First-principles data

MACE-MPA-0 (machine-learned potential) gives orthorhombic Au2Pd2Pt3Ni (No. 42) (+0.75% biaxial strain in the (010) plane) a volume per atom of 15.9 Å³ per atom.
PBE+U gives monoclinic VTl2O2F (No. 12) a magnetic moment per atom of 0.00 μB/atom.
optB88-vdW predicts that WMo2ReSe8 (Pmm2) has a volume per atom of 21.3 Å³ per atom.
PET-MAD-S 1.6 (machine-learned potential) predicts that tetragonal SeMoO6 (No. 123) has a G_VRH of 129.8 GPa, a modulus of elasticity (Hill average) of 308.8 GPa, a second-order elastic constant C11 of 497.9 GPa, a second-order elastic constant C12 of 14.90 GPa, a second-order elastic constant C13 of -2.02 GPa and a second-order elastic constant C33 of 476.4 GPa.